DFT results

At the HSE06 level, a near-interface Si dangling bond (three N neighbours) with an extra F, Si3N4 on polar-face Al0.25Ga0.75N (1.0 Å deep in a-Si3N4 on N-face Al0.25Ga0.75N (000-1), interface 2) (remark: one site in one model) shows an integrated spin density in charge state +1 of 1 Bohr magnetons, a F–Si bond length, the shortest bond of the F atom, in charge state +1 of 1.600 Å, a net atomic charge on the F atom from IAO population analysis, charge state +1 of -0.53 e and a largest Hirshfeld atomic magnetic moment, on N, in charge state +1 of 0.61 Bohr magnetons.

At the r2SCAN+rVV10 level, a shorted capacitor of wurtzite Al0.67Sc0.33N (0001) between Ru(0001) electrodes (8 cation planes thick, ordered alloy with zigzag chains of the rarer cation, hcp Ru strained to fit the film, abrupt single-domain model, with 2/3 N added for each outermost cation at its top interface, polarized toward the top interface) (remark: not checked against measurements) shows a polarisation along the film normal at mid-thickness as a proportion of its bulk value of 103 %.

At the rev-vdW-DF2 level, Ni(iPr-dad)2 adsorbed on Ni/Si-terminated NiSi(111) precovered with 2.6 Si per nm² (1.54 nm² cell, iPr-dad: 1,4-diisopropyl-1,4-diazabutadiene) (remark: this method missed its lab check on clean surfaces) shows an adsorbate binding energy (negative = attractive) of -1.80 eV.

At the B3LYP-D4/C-PCM level, the aqueous cleavage of the Ge-H bond of Ge(SiH3)3-H (a cluster model of SiGe) by acid hydrolysis with H3O⁺ (3 further explicit waters, etchant at 1 mol/L, direct path with no adduct) (remark: this method missed its lab check; ωB97M-V's barriers for Ge and SiGe are far above those from measured etch rates) shows a Gibbs free energy increase at 25 °C between the two points that define the ωB97M-V barrier of 146.9 kJ/mol.

According to r²SCAN, a Na dopant on a Ga site in zincblende gallium monoarsenide (F-43m) (ground-state configuration in each charge state) (remark: the spin is unsure) has a (0/-1) charge transition level above the VBM of 0.09 eV, a ∂(ε(0/-1) − E_VBM)/∂P of -5 meV/GPa and a rate of change with pressure of EC − ET for the (0/-1) level of 116 meV/GPa.

According to r2SCAN+rVV10, H/Ag(111) with 4.6 H atoms nm⁻² adsorbed on the originally clean surface (surface area of 0.86 nm² per cell) has a no. of broken back bonds (whole cell) of 0.

At the LAK on r2SCAN geometries level, an O atom (bonded to 2 In and 2 Zn; to 3 In and 1 Zn without the defect; 2.52 Å from the defect) at interstitial H (charge +1; as a hydroxyl; nearest metals Zn at 2.3 Å, Zn at 2.4 Å, In at 2.5 Å, Zn at 2.5 Å and Zn at 2.6 Å) in amorphous In-Zn oxide (In:Zn = 1:2) (remark: such values missed their lab check; a learned potential made the glass) shows a ¹⁷O quadrupolar coupling constant C_Q of -1.07 MHz.

At the r2SCAN with HSE06 band edges level, a Mn dopant on a Ce site in ceria (ceric oxide) (μi = μi(pure element) for every species) (remark: not checked against measurements) shows a ΔHf (EF = E_VBM + Eg/2) of 7.58 eV and a stable charge state q at midgap EF of -1 e.

According to ωB97M-V/C-PCM//B3LYP-D4, the aqueous oxidation of the Si-As bond of SiH2(OH)-AsH2 (a cluster model of arsenic-doped silicon) by H2O2 with HF (3 further explicit waters, etchant at 1 mol/L, its parts already together, a second alternative to the lowest path found, multistep oxidation) (remark: this method missed its lab check; probably too high, as this functional overestimates saddles with a long O-O bond) has a ΔG‡ at 25 °C (maximum rise in G from the reactants or any prior minimum) of 120.1 kJ/mol.

At the TASK level, O interstitial near the a-Al2O3/β-Ga2O3(-201) interface (0.7 Å into the β-Ga2O3 from interface 1, bonded to 1 Al + 1 Ga + 1 O at charge +1, bonded to 3 Al at charge -2) (remark: one site in one model; the same calculation in HSE06 missed its lab check) shows a charge transition level (CTL) +1/0 with the β-Ga2O3 VBM set to zero of 0.57 eV.

At the r²SCAN level, W solute atom in the Σ7 (321)/[-111] symmetric tilt GB in face-centred cubic Rh (Rh substitutional site, 3.4 Å off the boundary plane, 1 solute/0.81 nm²) (remark: this method missed its lab check) shows a segregation energy from substitutional solution in bulk rhodium (negative when the solute is bound) of 0.09 eV.

According to PBEsol ΔSCF on r2SCAN+rVV10 geometries, an Al atom (in AlCl2; bonded to 2 Cl, and to 2 O of the surface) of the adsorbed product of the step O-H* + AlCl3 → O-AlCl2* + HCl on hydroxylated anatase TiO2(001), with 4.7 terminal OH per nm² (coverage 0.78 per nm²) (remark: not checked against measurements; the real surface's full reconstruction is left out; the product may have lower forms) has a shift in Al 2p3/2 core ionisation energy relative to aluminum attached to 3 Cl in AlCl3 gas of -2.72 eV.

According to r²SCAN, an In atom (bonded to 6 O; to 5 O without the defect; 3.36 Å from the defect) at interstitial H (charge +1; as a hydroxyl; nearest metals Zn at 2.4 Å, In at 2.6 Å, In at 2.8 Å, In at 2.8 Å and In at 3.4 Å) in amorphous ternary oxide containing indium and zinc in a mole ratio of 2 to 1 (remark: such values missed their lab check, which had only other elements; a learned potential made the glass; includes a lasting rearrangement of the glass; the sign means little, as η is near 1) has a C_Q (e²qQ/h) of ¹¹⁵In of 214 MHz and an EFG asymmetry parameter η of 0.90.

At the r2SCAN-D4/SMD//B3LYP-D4 level, water-induced Si–N bond scission in aqueous SiF3-N(CH3)2 (a molecular model of SiCN) (+3 explicit H2O, pure H2O, associative) (remark: this method missed its lab check) shows a G(reactant complex) − G(separated reactants) at 25 °C of 18.2 kJ/mol, a Gibbs free energy of the first transition state (Si-O bond formation) relative to the separated reactants at 25 °C of 37.8 kJ/mol, a G(first intermediate, adduct) − G(separated reactants) at 25 °C of 15.8 kJ/mol, a relative Gibbs energy of the adduct INT2 (25 °C, separated reactants as zero) of 17.5 kJ/mol, a relative free energy ΔG of the adduct INT3 at 25 °C with the separated reactants as reference of -62.3 kJ/mol and a Gibbs free energy of TS4 relative to the separated reactants (Si-N cleavage, 2 H transfers) at 25 °C of -22.7 kJ/mol.

According to r²SCAN, Zn at the Σ7 (321)[-111] symmetric tilt grain boundary in bcc Mo (1.08 solute atoms per nm²) (remark: this method missed its lab check) has a min. E_seg, E(most stable segregation site) − E(most stable site in bulk Mo) of -0.70 eV.

At the r2SCAN on r2SCAN+rVV10 geometries level, the reaction Si-H + H2 → Si-H + H2 of one molecule with one Si-H bond in hydrogenated amorphous silicon carbonitride (SiCN:H) with 21% H (modelled as Si46N32C26H28) (at one 1.49 Å bond picked as typical, with the attacked Si bonded to 1 H, 2 N and 1 C, and the leaving H to 1 Si) (remark: the same calculation in r2SCAN+rVV10 missed its lab check on reaction energies; the glass is a bond-switching model; this glass's gap and easiest reactions may be those of defects; an exchange, so it measures only a rearrangement of the glass) shows an energy change on reaction (starting from the free gas and the empty glass, by-product lost to the gas phase, negative if energetically favoured) of 0.00 eV.